Computed values

pyrochlore-type La₂Zr₂O₇ | HSE06@PBE | calculated band gap: 5.78 eV
TaNb₃AsP₃(010) in Cm, 8.4 Å film | r2SCAN | DOS within ~0.2 eV of EF: 0.580 states/eV per atom
TiB(001) in Pnma, 6.7 Å film | LDA | avg. NN distance rNN: 1.985 Å | distance between the top and bottom atomic planes of the slab: 5.605 Å | shortest interatomic distance: 1.708 Å
Zn₆S₅Se in P3m1, neutral Zn-site vacancy (VZn) (site 2 of 6), 36-atom cell, from the pure elements | PBE (remark: doubtful: it includes the strain energy of another functional's geometry) | E_form: 2.78 eV
Ti₂SnGeO₈ in P1̄ | PBE | average electron effective mass: 1.08 m_e
Y₂Sc₃N₅ in C2/m, neutral N-site vacancy (VN) (next to 3 Sc and 3 Y), 30-atom cell, from the pure elements | PBE (remark: doubtful: it includes the strain energy of another functional's geometry) | E_form: 3.66 eV
HAlSe₂ in Pnma, neutral H-site vacancy (VH), 32-atom cell, from the pure elements | PBE (remark: doubtful: it includes the strain energy of another functional's geometry) | E_form: 0.81 eV
AlN(101̄0), 10.8 Å film | HSE06@PBE | calculated band gap: 3.95 eV; vs measured: bulk AlN (wurtzite, P63mc): band gap 6.2 eV (298 K)
IrGe(001) in Pnma, 9.4 Å film | rev-vdW-DF2 | work function Φ: 4.74 eV
Bi₂Sb₂SeTeS₄, ultrathin sheet | PBE (remark: doubtful) | ionization energy: 5.47 eV
ScPdSb in Imm2, neutral antisite Sb on the Sc sublattice (SbSc), under +0.75% of biaxial strain in the (110) plane (on the ordered crystal's own axes), 24-atom cell | PBEsol | average outward displacement of the defect's nearest neighbors: 0.032 Å | maximum host-atom displacement: 0.064 Å
CuAu-type NiPt(110), 3.8 Å film | PBEsol | surface energy per unit area: 2.44 J/m2